## PbGe2Te3 [Cm, monoclinic]
rev-vdW-DF2 results
formation energy from the elements: -0.26 eV/atom

## intermetallic AuAgZn2 [Fm-3m, cubic]
PBEsol results
intrinsic resistivity at 300 K: 6.5 μΩ·cm